DFT results

CaYRhGa (Amm2), Pb-for-Ga substitution, 25% Pb substitution
functional: rVV10
density of electronic states g(E) within roughly 0.4 eV on either side of the Fermi level: 0.712 states/eV per atom

BaAuIn2Si (I4mm), neutral Si-on-Au antisite, 25-atom cell
functional: rev-vdW-DF2
density of electronic states g(E) within roughly 0.4 eV on either side of the Fermi level: 0.337 states/eV per atom

Cu5Hg2Al (Fmmm)
functional: HISS
volume per atom: 14.4 Å³/atom

Y2ScN3(11-20) (P-3m1), 5.0 Å thick film
functional: LDA
work function φ: 3.28 eV

Rh3Co (P63/mmc), neutral antisite Rh on the Co sublattice, in the cobalt-rich limit, using a cell of 24 atoms
functional: r2SCAN
energy of formation: 0.32 eV

Y2Sc6O (Fm-3m)
functional: LDA
density of electronic states g(E) within roughly 0.4 eV on either side of the Fermi level: 1.493 states/eV per atom

Pt3Si (Pnma)
functional: r2SCAN+SOC
density of electronic states g(E) within roughly 0.4 eV on either side of the Fermi level: 0.297 states/eV per atom

Mg2Au9Zn (P4/mmm), Ga-for-Au substitution (site 1 of 4), substituted fraction x = 1/18
functional: r2SCAN
lattice parameter a: 4.134 Å
lattice constant c: 11.95 Å
mean distance between the dopant and its 12 nearest neighbours: 2.836 Å
change in average atomic volume: -0.408 %

CaFe2Ni3 (P6/mmm), Na substituting for Ca, 1 in 6
functional: PBEsol
ΔE_sub: 1.74 eV

ScGaAl (P-6m2), Ge-for-Ga substitution, substituted fraction x = 1/12
functional: PBEsol
remark: doubtful
ΔE_sub: 0.18 eV

calcium peroxide(010) (C2/c), 5.3 Å thick film
functional: MACE-MPA-0 (machine-learned potential)
surface energy γ: 1.56 J/m2

PtNi2Ga (I-4m2), neutral antisite Ga on the Pt sublattice, 32 atoms per supercell, pure elements as reference
functional: vdW-DF
remark: doubtful: it includes the strain energy of another functional's geometry
energy of formation: 0.14 eV